Calculated properties

DFT-HSE06 run on hexagonal La2O3 (P-3m1), zinc at the lanthanum position, charge +2, spin 3/2, about C3v symmetry, nucleus: La with 7 O at 2.30 to 2.70 Å, 2.7 Å from the atom with the most spin, mean of 3 alike (remark: a lower, rearranged state exists; the ground state is unsure; the isotropic part lacks core polarization) finished: smallest-magnitude principal value of the ¹³⁹La hyperfine tensor = -12.8 MHz, middle eigenvalue of the ¹³⁹La hyperfine interaction tensor (ordered by absolute value) = -12.8 MHz, ¹³⁹La A-tensor principal component (largest in magnitude) = 15.5 MHz
TASK run on oxygen interstitial close to the amorphous Al2O3/amorphous InGaZnO4 interface, 1.5 Å into the amorphous InGaZnO4 from interface 2, bonded to 1 In + 2 O at charge +2, bonded to 1 Al + 1 Ga + 1 In + 1 Zn at charge -2 (remark: one site in one model; a metastable level in HSE06; the glass itself may hold the carrier; the same calculation in HSE06 missed its lab check) finished: (+1/0) charge transition level above the VBM of amorphous InGaZnO4 = 0.57 eV